Simulation summary

Formula & Case & Method & Remark & Result \\
\hline
the gas-phase addition MoO2Cl2 + SiH4 → Mo(SiH3O)(OH)Cl2 & - & PW6B95-D3(BJ)//ωB97X-D3(BJ) & not checked against measurements & H(TS) − H(separated reactants) at 298 K on the singlet (S = 0) surface 158.2 kJ/mol \\
gas-phase reaction SbH2(NHtBu) → SbH + tBuNH2 & - & PBE0-D3(BJ) & not checked against measurements; the products need a change of spin & one-step activation enthalpy at 298 K 166.0 kJ/mol; molar entropy of activation for one step at 298 K and 1 bar 0 J/(mol K) \\
gas-phase reaction GaH2(NMe2) → GaH + HNMe2 & - & r2SCAN-D4//PBE0-D3(BJ) & not checked against measurements & one-step activation enthalpy at 298 K 228.2 kJ/mol \\
gas-phase abstraction reaction of H atoms with IrH(CO)$_4$ to give Ir(CO)$_4$ and H$_2$ & - & PW6B95-D3(BJ)//ωB97X-D3(BJ) & the same calculation in ωB97M-V missed its lab check on activation energies; strong spin-orbit coupling is left out & enthalpy of activation at 298 K (doublet pathway, from separated reactants) -1.8 kJ/mol \\
gas-phase reaction AlH2Ph → AlH + C6H6 & - & ωB97M(2)//PBE0-D3(BJ) & not checked against measurements & one-step activation enthalpy at 298 K 306.3 kJ/mol \\
gas-phase reaction RuO4 + SiH3OH → RuO3(OSiH3)(OH) & second reactant: a molecular model of a lone silanol, in its smallest model; surface modeled: silica & CCSD(T)//ωB97X-D3(BJ) & not checked against measurements; its basis overbinds saddles with such heavy atoms, so the barrier is probably too low & H(TS) − H(separated reactants) at 298 K on the singlet (S = 0) surface 110.4 kJ/mol \\
gas-phase ligand exchange SiHCl3 + Al(N(CH3)2)3 → SiHCl2N(CH3)2 + Al(N(CH3)2)2Cl & - & PW6B95-D3(BJ)//ωB97X-D3(BJ) & not checked against measurements & H(TS) − H(separated reactants) at 298 K on the singlet (S = 0) surface -18.2 kJ/mol \\
gas-phase reaction MoH2Cp2 + SiH3OH → MoH(OSiH3)Cp2 + H2 & second reactant: a molecular model of a lone silanol, in its smallest model; surface modeled: silica & PBE0-D3(BJ)//ωB97X-D3(BJ) & not checked against measurements & H(TS) − H(separated reactants) at 298 K on the singlet (S = 0) surface 179.5 kJ/mol \\
gas-phase abstraction reaction of H atoms with Nb(CH$_3$)$_3$Cl$_2$ to give Nb(CH$_3$)$_3$Cl and HCl & - & r2SCAN-D4//ωB97X-D3(BJ) & the same calculation in ωB97M-V missed its lab check on activation energies & enthalpy of activation at 298 K (doublet pathway, from separated reactants) -0.9 kJ/mol \\
gas-phase reaction SiI3N(CH3)2 → SiIN(CH3)2 + I2 & - & RPBE//PBE0-D3(BJ) & the same calculation in ωB97M-V missed its lab check on main-group barriers & ΔH‡(298 K), single step 217.0 kJ/mol \\
gas-phase reaction Al(CH3)3 + Si(OOH)(OSiH3)3 → Al(OOSi(OSiH3)3)(CH3)2 + CH4 & second reactant: a molecular model of a hydroperoxide; surface modeled: silica & ωB97M-V//ωB97X-D3(BJ) & not checked against measurements; another of the model's groups binds in the highest saddle, which may lie too low & H(TS) − H(separated reactants) at 298 K on the singlet (S = 0) surface -45.5 kJ/mol \\
gas-phase reaction Hf(CH3O)3Cp + SiH3NHSiH3 → Hf(N(SiH3)2)(CH3O)2Cp + CH3OH & second reactant: a molecular model of an imide bridge; surface modeled: silicon nitride & r2SCAN-D4//ωB97X-D3(BJ) & not checked against measurements; the saddle lies below the separated products & H(TS) − H(separated reactants) at 298 K on the singlet (S = 0) surface 14.5 kJ/mol \\
the gas-phase reaction MoHBr4 → MoBr3 + HBr & - & ωB97M(2)//PBE0-D3(BJ) & not checked against measurements; the products need a change of spin & one-step activation enthalpy at 298 K 109.4 kJ/mol \\
gas-phase reaction SiCl3(CH2CH2CH3) + Si(O)(OSiH3)3 → SiCl3(CH2CHCH3) + Si(OH)(OSiH3)3 & second reactant: a molecular model of a non-bridging oxygen, which is an Si-O radical; surface modeled: silica & r2SCAN-D4//ωB97X-D3(BJ) & not checked against measurements; a lower saddle may exist & enthalpy of activation at 298 K (doublet pathway, from separated reactants) -38.3 kJ/mol \\
gas-phase reaction Cu(thd)2 + H2 → CuH(thd) + Hthd & thd: 2,2,6,6-tetramethyl-3,5-heptanedionato & ωB97M-V//PBE0-D3(BJ) & not checked against measurements; the saddle lies below the separated products; oxidative addition wasn't searched & ΔH‡ (298 K), one step, relative to separated reactants 131.4 kJ/mol; single-step activation free energy from separated reactants at 298 K and 1 bar 163 kJ/mol; single-step activation free energy from separated reactants at 500 K and 1 bar 185 kJ/mol; single-step activation free energy from separated reactants at 700 K and 1 bar 209 kJ/mol \\
gas-phase reaction TeH(OH) → Te + H2O & - & r2SCAN-D4//PBE0-D3(BJ) & not checked against measurements; the products need a change of spin & one-step activation enthalpy at 298 K 158.7 kJ/mol \\
vapor-phase conversion of IrCl(CO)$_3$ into IrH(OH)Cl(CO)$_3$ via H$_2$O oxidative addition & - & PBE0-D3(BJ)//ωB97X-D3(BJ) & the same calculation in ωB97M-V missed its lab check on activation energies & H(TS) − H(separated reactants) at 298 K on the singlet (S = 0) surface 178.7 kJ/mol \\
gas-phase reaction MoOBr3 + SiH4 → Mo(O)HBr2 + SiH3Br & - & PBE0-D3(BJ) & not checked against measurements & ΔH‡ (298 K), one step, relative to separated reactants 42.9 kJ/mol; entropy of the transition state relative to the separated reactants at 298 K and 1 bar, single step -152 J/(mol K) \\
addition reaction MoOCl$_3$ + SiH$_4$ → MoH(SiH$_3$O)Cl$_3$ in the gas phase & - & r2SCAN-D4//ωB97X-D3(BJ) & not checked against measurements & enthalpy of activation at 298 K (doublet pathway, from separated reactants) 61.0 kJ/mol \\
gas-phase reaction Si(OH)(OtBu)3 → Si(OH)2(OtBu)2 + Me2C=CH2 & - & r2SCAN-D4//PBE0-D3(BJ) & not checked against measurements & one-step activation enthalpy at 298 K 208.1 kJ/mol \\
gas-phase reaction Co(tmeda)Cl2 → Co(CH3N(CH2)CH2CH2N(CH3)CH3)Cl + HCl & tmeda: tetramethylethylenediamine & r2SCAN+rVV10//ωB97M-V & the same calculation in ωB97M-V missed its lab check on main-group barriers; the saddle lies below the separated products; a bond opens before this saddle, over an unknown barrier & ΔH‡(298 K), single step 211.6 kJ/mol \\
gas-phase reaction Ga(NEtMe)3 → Ga(NHMe)(NEtMe)2 + C2H4 & - & CCSD(T)//PBE0-D3(BJ) & not checked against measurements & one-step activation enthalpy at 298 K 266.6 kJ/mol \\
gas-phase reaction RuO3 → RuO + O2 & - & CCSD(T)//PBE0-D3(BJ) & the same calculation in ωB97M-V missed its lab check on main-group barriers; the saddle lies below the separated products; the products need a change of spin & ΔH‡(298 K), single step 336.0 kJ/mol \\
gas-phase reaction SiH3OCH(CH3)2 → SiHOCH(CH3)2 + H2 & - & ωB97M-V//PBE0-D3(BJ) & this method missed its lab check on main-group barriers & ΔH‡(298 K), single step 261.9 kJ/mol \\